{"compound": "aqueous [SnCl2(OH)3(H2O)]⁻", "system": "octahedral, singlet", "method": "B3LYP-D4/C-PCM with no outer waters", "shortest Sn–Cl bond distance [Å]": 2.466, "largest tin–chlorine bond distance [Å]": 2.514, "shortest Sn–OH bond length [Å]": 2.034, "max. tin–hydroxide bond length r(Sn–OH) [Å]": 2.039, "Sn–OH2 bond length [Å]": 2.356}
{"compound": "[SnCl3(OH)2(H2O)]⁻ in aqueous solution", "system": "octahedral, spin multiplicity 1", "method": "B3LYP-D4/C-PCM with no outer waters", "shortest Sn–Cl bond distance [Å]": 2.451, "largest tin–chlorine bond distance [Å]": 2.479, "bond distance between tin and the hydroxyl oxygen [Å]": 2.034, "Sn–OH2 bond length [Å]": 2.351}